{"formula": "sodium tantalum arsenide NaTaAs2", "sg": "I-42d, #122", "xc": "hybrid DFT (HSE06)", "ΔE_f [eV/atom]": -0.17}
{"formula": "Cs2I5Cl", "sg": "R-3m", "xc": "DFT-LDA", "volume per atom [Å³/atom]": 40.7}